First-principles data

hybrid DFT (HSE06) gives LaInSe$_2$ (Amm2) (keeping the LaInTe$_2$ lattice) a computed lowest direct band-gap energy E$_{dir}$ of 0.556 eV.
HISS+SOC predicts that MgP$_2$O$_6$ (C2/m) has a computed lowest direct band-gap energy E$_{dir}$ of 8.766 eV.
TASK predicts that 3R-YCuO$_2$ (strained +4.5% in shear between [11$\bar{2}$0] and [1$\bar{1}$00]) has a computed lowest direct band-gap energy E$_{dir}$ of 3.552 eV.
SOGGA gives Mg$_2$Hg$_2$S$_3$Se (R3m) (keeping the Mg$_2$Cd$_2$S$_3$Se lattice) a computed lowest direct band-gap energy E$_{dir}$ of 0.251 eV.
hybrid DFT (HSE06) predicts that SrThBr$_6$ (R$\bar{3}$) ((0001)-plane biaxial strain: -1%) has a computed lowest direct band-gap energy E$_{dir}$ of 5.557 eV.
hybrid DFT (HSE06) gives InGa$_2$As$_3$ (C222) (keeping the InGa$_2$P$_3$ lattice) a computed lowest direct band-gap energy E$_{dir}$ of 1.587 eV.
TM gives Ruddlesden-Popper Ba$_2$SnO$_4$ (I4/mmm) ((001)-plane biaxial strain: +1.6%) a computed lowest direct band-gap energy E$_{dir}$ of 3.118 eV.
HSE06+D3(BJ) gives ZrP2O6F2 (P-3m1) a computed lowest direct band-gap energy E$_{dir}$ of 6.090 eV, a polycrystalline shear modulus in the Voigt-Reuss-Hill approximation of 30.52 GPa, a Young's modulus (Voigt–Reuss–Hill average) of 72.79 GPa, a c$_{11}$ of 169.4 GPa, a c$_{12}$ of 57.53 GPa and a c$_{13}$ of 17.79 GPa.